DFT results

r²SCAN gives UAl2Si (uranium aluminum silicide) [P4/mmm] a colour CIELAB (L*) of 80, a colour CIELAB (a*) of -1, a colour CIELAB (b*) of 4 and a colour CIELAB (C*) of 4.

r²SCAN gives ScNbSb (scandium niobium antimonide) [I4/mmm] a colour CIELAB (L*) of 78, a colour CIELAB (a*) of 1, a colour CIELAB (b*) of 10 and a colour CIELAB (C*) of 10.

r²SCAN gives ScCu4Si2 [P42/mnm] a colour CIELAB (L*) of 76, a colour CIELAB (a*) of -1, a colour CIELAB (b*) of 6 and a colour CIELAB (C*) of 6.

r²SCAN gives LaCu6Ga6 intermetallic [Immm] a colour CIELAB (L*) of 85, a colour CIELAB (a*) of -3, a colour CIELAB (b*) of 3 and a colour CIELAB (C*) of 4.

r²SCAN gives TiNiZnIn intermetallic [F-43m] a colour CIELAB (L*) of 72, a colour CIELAB (a*) of -2, a colour CIELAB (b*) of -4 and a colour CIELAB (C*) of 5.

r²SCAN gives Zr6Ni16Ga7 intermetallic [Fm-3m] a colour CIELAB (L*) of 81, a colour CIELAB (a*) of 2, a colour CIELAB (b*) of 4 and a colour CIELAB (C*) of 4.

r²SCAN predicts that PtCu4Ga [P-3m1] has a colour CIELAB (L*) of 82, a colour CIELAB (a*) of 4, a colour CIELAB (b*) of 11 and a colour CIELAB (C*) of 12.

r²SCAN predicts that Fe2NiCu intermetallic [Pmmm] has a colour CIELAB (L*) of 82, a colour CIELAB (a*) of -1, a colour CIELAB (b*) of 4 and a colour CIELAB (C*) of 4.

r²SCAN predicts that CaYPd5As2 [P4/mmm] has a colour CIELAB (L*) of 80, a colour CIELAB (a*) of -1, a colour CIELAB (b*) of 8 and a colour CIELAB (C*) of 8.

r²SCAN predicts that TiMo3As4 [Pm] has a colour CIELAB (L*) of 74, a colour CIELAB (a*) of 3, a colour CIELAB (b*) of 1 and a colour CIELAB (C*) of 3.

r²SCAN+rVV10 gives LiO8 [R-3m] a colour CIELAB (L*) of 33, a colour CIELAB (a*) of -3, a colour CIELAB (b*) of -18 and a colour CIELAB (C*) of 18.

r²SCAN predicts that Hf3CoRu2 [P4/mmm] has a colour CIELAB (L*) of 75, a colour CIELAB (a*) of -1, a colour CIELAB (b*) of 1 and a colour CIELAB (C*) of 1.